Simulation summary

Compound; Case; Method; Remark; Result
the aqueous cleavage of the Si-O bond of SiF3-OSi(OH)3 (a cluster model of SiO2) by HF with H3O⁺; 3 further explicit waters, etchant at 1 mol/L, its parts already together, associative path; ωB97M-V/SMD//B3LYP-D4; "this method missed its lab check; the change with temperature is unreliable"; "Gibbs energy of activation at 80 °C taken as the largest increase from the reactants or any preceding minimum 50.8 kJ/mol; log10 k (Eyring, per bond, k in s⁻¹, 80 °C, 1 M preassociated etchant) 5.4"
aqueous cleavage of the Si-F bond of Si(OSiH3)2(OH)-F (a cluster model of fluorinated SiO2) by acid hydrolysis with H3O⁺; 3 further explicit waters, etchant at 1 mol/L, associative path; ωB97M-V/SMD//B3LYP-D4; "this method missed its lab check; the change with temperature is unreliable; probably too high, as the hydronium must stay beside the bond"; "Gibbs energy of activation at 80 °C taken as the largest increase from the reactants or any preceding minimum 101.8 kJ/mol; log₁₀(k_TST/s⁻¹) per bond (80 °C, [etchant] = 1 M) -2.2; Gibbs energy of activation at 160 °C taken as the largest increase from the reactants or any preceding minimum 116.6 kJ/mol; log₁₀(k_TST/s⁻¹) per bond (160 °C, [etchant] = 1 M) -1.1"
aqueous Sc(OH)2(H2O)-OSc(OH)2(H2O) + F⁻ reaction (Sc–O cleavage, Sc2O3 cluster model); 3 further explicit waters, etchant at 1 mol/L, a path on which the metal first binds the new group; ωB97M-V/SMD//B3LYP-D4; "this method missed its lab check; the change with temperature is unreliable; the metal has fewer neighbors than in many solids, so may react far more easily than its film; the metal may hold too few waters; ωB97M-V's barriers on metals are below measured ones; forms with a further bridge, which can be much lower, were left out"; "Gibbs energy of activation at 80 °C taken as the largest increase from the reactants or any preceding minimum 49.1 kJ/mol; log₁₀(k_TST/s⁻¹) per bond (80 °C, [etchant] = 1 M) 5.6"
the aqueous cleavage of the Zr-N bond of Zr(OH)3-NHZr(OH)3 (a cluster model of the oxidised surface of a nitride of Zr) by HF2⁻; 3 further explicit waters, etchant at 1 mol/L, a path on which the metal first binds the new group; ωB97M-V/SMD//B3LYP-D4; "this method missed its lab check; the change with temperature is unreliable; rough, as its top isn't a saddle; the metal has fewer neighbors than in many solids, so may react far more easily than its film; the metal may hold too few waters; ωB97M-V's barriers on metals are below measured ones; forms with a further bridge, which can be much lower, were left out"; "Gibbs energy of activation at 80 °C taken as the largest increase from the reactants or any preceding minimum 64.8 kJ/mol; log₁₀(k_TST/s⁻¹) per bond (80 °C, [etchant] = 1 M) 3.3"
Si-N bond breaking in silicon nitride (modeled by the cluster Si(NH2)3-N(SiH3)2) by H2O with assistance from F⁻ in aqueous solution; 3 further explicit waters, etchant at 1 mol/L, associative path; ωB97M-V/SMD//B3LYP-D4; "this method missed its lab check; the change with temperature is unreliable; ωB97M-V's Si-N barriers are far below those from measured etch rates"; "Gibbs energy of activation at 80 °C taken as the largest increase from the reactants or any preceding minimum 105.5 kJ/mol; log₁₀(k_TST/s⁻¹) per bond (80 °C, [etchant] = 1 M) -2.7"
Si–N bond cleavage by H3PO4 together with H3O⁺ in the silicon nitride cluster model Si(NHSiH3)2F-NHSiH3 in aqueous solution; 3 further explicit waters, etchant at 1 mol/L, its parts already together, associative path; ωB97M-V/SMD//B3LYP-D4; "this method missed its lab check; the change with temperature is unreliable; ωB97M-V's Si-N barriers are far below those from measured etch rates"; "Gibbs energy of activation at 80 °C taken as the largest increase from the reactants or any preceding minimum 31.0 kJ/mol; log10 k (Eyring, per bond, k in s⁻¹, 80 °C, 1 M preassociated etchant) 8.3; Gibbs energy of activation at 160 °C taken as the largest increase from the reactants or any preceding minimum 46.0 kJ/mol; log10 k (Eyring, per bond, k in s⁻¹, 160 °C, 1 M preassociated etchant) 7.4"
solution-phase Si-Si bond oxidation of Si(OH)3-SiH3 (Si cluster model, oxidizer: H2O2, solvent: water); 3 further explicit waters, etchant at 1 mol/L, multistep oxidation; ωB97M-V/SMD//B3LYP-D4; "this method missed its lab check; the change with temperature is unreliable"; "Gibbs energy of activation at 80 °C taken as the largest increase from the reactants or any preceding minimum 115.8 kJ/mol; log₁₀(k_TST/s⁻¹) per bond (80 °C, [etchant] = 1 M) -4.3"
Si-O bond breaking by H2O, with assistance from H3PO4, in the water-solvated Si(OH)F2-OSiH3 cluster model of SiO2; 3 further explicit waters, etchant at 1 mol/L, associative path; ωB97M-V/SMD//B3LYP-D4; "this method missed its lab check; the change with temperature is unreliable"; "Gibbs energy of activation at 80 °C taken as the largest increase from the reactants or any preceding minimum 71.7 kJ/mol; log₁₀(k_TST/s⁻¹) per bond (80 °C, [etchant] = 1 M) 2.3; Gibbs energy of activation at 160 °C taken as the largest increase from the reactants or any preceding minimum 89.6 kJ/mol; log₁₀(k_TST/s⁻¹) per bond (160 °C, [etchant] = 1 M) 2.1"
NH3-mediated Sn–O bond scission in aqueous Sn(CH3)(OH)2-OSn(OH)2CH3 (a molecular model of a tin-oxo photoresist); 3 further explicit waters, etchant at 1 mol/L, a path on which the metal first binds the new group; ωB97M-V/SMD//B3LYP-D4; "this method missed its lab check; the change with temperature is unreliable; the metal has fewer neighbors than in many solids, so may react far more easily than its film; the metal may hold too few waters; ωB97M-V's barriers on metals are below measured ones; forms with a further bridge, which can be much lower, were left out"; "Gibbs energy of activation at 80 °C taken as the largest increase from the reactants or any preceding minimum 31.8 kJ/mol; log₁₀(k_TST/s⁻¹) per bond (80 °C, [etchant] = 1 M) 8.2"
aqueous ScF2(H2O)-OSc(OH)2(H2O) + F⁻ reaction (Sc–O cleavage, Sc2O3 cluster model); 3 further explicit waters, etchant at 1 mol/L, a path on which the metal first binds the new group; ωB97M-V/SMD//B3LYP-D4; "this method missed its lab check; the change with temperature is unreliable; the metal has fewer neighbors than in many solids, so may react far more easily than its film; the metal may hold too few waters; ωB97M-V's barriers on metals are below measured ones; forms with a further bridge, which can be much lower, were left out"; "Gibbs energy of activation at 80 °C taken as the largest increase from the reactants or any preceding minimum 55.6 kJ/mol; log₁₀(k_TST/s⁻¹) per bond (80 °C, [etchant] = 1 M) 4.6"